DFT results

## ordered In0.25Ga0.5Al0.25Se (P3m1), biaxial ε∥ = +1%, (0001) plane
PBE+D3(BJ) results
out-of-plane strain ε⊥ for the (0001) orientation: -0.604 %

## Si3H (P-3m1), -1% biaxial strain in the (0001) plane
rev-vdW-DF2 results
out-of-plane strain ε⊥ for the (0001) orientation: 0.628 %

## N5Nb2TaZr2 (R3m), biaxial ε∥ = -0.75%, (0001) plane
DFT-PBEsol results
out-of-plane strain ε⊥ for the (0001) orientation: 0.789 %

## Fe3GaO6 (R3), biaxial ε∥ = +1%, (0001) plane
DFT-PBE results
out-of-plane strain ε⊥ for the (0001) orientation: -0.862 %

## Cu3Ge (P-6m2), biaxial ε∥ = +1.5%, (0001) plane
DFT-PBEsol results
out-of-plane strain ε⊥ for the (0001) orientation: -1.300 %

## AlB2-type YB2 (P6/mmm), +1% biaxial strain in the (0001) plane
DFT-PBE results
out-of-plane strain ε⊥ for the (0001) orientation: -0.426 %

## AsIn2N (R3m), biaxial ε∥ = -0.8%, (0001) plane
DFT-PBE results
out-of-plane strain ε⊥ for the (0001) orientation: 0.523 %

## pyrophanite (MnO3Ti) (R-3), biaxial ε∥ = -4.5%, (0001) plane
DFT (r2SCAN) results
out-of-plane strain ε⊥ for the (0001) orientation: 4.144 %

## Li2NbO6Os (R3), biaxial ε∥ = -2.4%, (0001) plane
DFT-PBE results
out-of-plane strain ε⊥ for the (0001) orientation: 1.954 %

## ordered Sn0.4Ge0.6 (R-3m), biaxial ε∥ = +0.8%, (0001) plane
DFT-PBE results
out-of-plane strain ε⊥ for the (0001) orientation: -0.344 %

## 1T-HfS2 (P-3m1), +0.5% biaxial strain in the (0001) plane
PBE+D3(BJ) results
out-of-plane strain ε⊥ for the (0001) orientation: -0.198 %

## ordered W0.5Mo0.5SSe (P3m1), biaxial ε∥ = +1.5%, (0001) plane
PBE+D3(BJ) results
out-of-plane strain ε⊥ for the (0001) orientation: -0.534 %

## Co5Ni4Pd (P3m1), biaxial ε∥ = -1.5%, (0001) plane
DFT-PBEsol results
out-of-plane strain ε⊥ for the (0001) orientation: 0.988 %

## CuTi (P-6m2), biaxial ε∥ = -1.6%, (0001) plane
DFT-PBEsol results
out-of-plane strain ε⊥ for the (0001) orientation: 0.983 %

## ordered Mg0.2Zn0.8S (R3m), biaxial ε∥ = -1.5%, (0001) plane
DFT-PBE results
out-of-plane strain ε⊥ for the (0001) orientation: 0.949 %

## Sn2Si3C4Ge (P3m1), -1.5% biaxial strain in the (0001) plane
rev-vdW-DF2 results
out-of-plane strain ε⊥ for the (0001) orientation: 0.233 %

## ordered Hf0.6Zr0.4N (R-3m), biaxial ε∥ = -0.75%, (0001) plane
DFT-PBEsol results
out-of-plane strain ε⊥ for the (0001) orientation: 0.650 %

## C5Hf2Mo2W (R-3m), biaxial ε∥ = -2%, (0001) plane
DFT-PBEsol results
out-of-plane strain ε⊥ for the (0001) orientation: 1.961 %

## AlBNP (P3m1), +1% biaxial strain in the (0001) plane
DFT-PBE results
out-of-plane strain ε⊥ for the (0001) orientation: -0.284 %

## ordered InP0.2As0.4Sb0.4 (R3m), biaxial ε∥ = +2%, (0001) plane
DFT-PBE results
out-of-plane strain ε⊥ for the (0001) orientation: -1.133 %

## α-CTa2 (P-3m1), biaxial ε∥ = +2.4%, (0001) plane
DFT-PBEsol results
out-of-plane strain ε⊥ for the (0001) orientation: -1.336 %

## CHf2N (R-3m), biaxial ε∥ = -2%, (0001) plane
DFT-PBEsol results
out-of-plane strain ε⊥ for the (0001) orientation: 1.254 %

## ilmenite NaO3Sb, biaxial ε∥ = -1.2%, (0001) plane
DFT-PBE results
out-of-plane strain ε⊥ for the (0001) orientation: 0.658 %

## 2H-SiC (P63mc), +1.5% biaxial strain in the (0001) plane
DFT (r2SCAN) results
out-of-plane strain ε⊥ for the (0001) orientation: -0.246 %